DFT results

Ca2BiNbO6 (P2_1/c), (100) slab by DFT-r2SCAN -> surface energy σ 0.82 J m-2
NaLiBeF4 (Pnma), (110) slab by DFT-r2SCAN -> surface energy σ 0.55 J m-2
SrCa6Pd3O12 (P1), (01-1) slab by DFT-r2SCAN -> surface energy σ 0.96 J m-2
PbS3 (P2_1/m), (101) slab by r²SCAN+rVV10 -> surface energy σ 0.26 J m-2
PtGe2S2 (R-3), (21-31) slab by r²SCAN+rVV10 -> surface energy σ 0.99 J m-2
MgTa9MoGa (P3c1), (02-21) slab by DFT-r2SCAN -> surface energy σ 2.42 J m-2
Rb2MoO4 (Fd-3m), (100) surface, another cut by DFT-r2SCAN (remark: may be polar) -> surface energy σ 0.72 J m-2
TiTa3CoOs3Sb4 (R3m), (12-32) slab, no spin by DFT-r2SCAN (remark: may be polar) -> surface energy σ 2.24 J m-2
ZnAlAsTe (R3m), (11-20) slab by r²SCAN+rVV10 -> surface energy σ 0.64 J m-2
ZrNb8 (I4/mmm), (310) slab by DFT-r2SCAN -> surface energy σ 2.20 J m-2
CsPrS2 (R-3m), (10-14) surface by r²SCAN+rVV10 -> surface energy σ 0.46 J m-2
YbW4C4 (I4/m), (100) slab by DFT-r2SCAN -> surface energy σ 2.33 J m-2
Sc4Hf2Tc3Al3 (P-3m1), (11-20) slab by DFT-r2SCAN -> surface energy σ 1.86 J m-2
TaW2B (I4_1/amd), (001) slab by DFT-r2SCAN -> surface energy σ 3.45 J m-2
Ba2NiTeO6 (Fm-3m), (110) slab by r²SCAN+U -> surface energy σ 1.15 J m-2
Ti2VW (F-43m), (331) slab by DFT-r2SCAN -> surface energy σ 2.30 J m-2
K2PbUO6 (Fm-3m), (111) slab by DFT-r2SCAN -> surface energy σ 1.05 J m-2
Fe5Al3 (Im-3m), (310) slab by DFT-r2SCAN -> surface energy σ 2.09 J m-2
BiV3O9 (C2/m), (11-1) slab by r²SCAN+rVV10 -> surface energy σ 0.50 J m-2
Ag2BiZn2AlTe2O12 (I4_1/acd), (101) slab by DFT-r2SCAN (remark: may be polar) -> surface energy σ 1.04 J m-2
TeSe2 (P2/c), (001) slab by DFT-r2SCAN -> surface energy σ 0.05 J m-2
BaPd2Al2 (P4/nmm), (112) slab by DFT-r2SCAN -> surface energy σ 0.82 J m-2
YScO2S (P3m1), (01-12) slab by DFT-r2SCAN -> surface energy σ 1.08 J m-2
Mg2SnSe4 (Pnma), (100) surface by r²SCAN+rVV10 -> surface energy σ 0.44 J m-2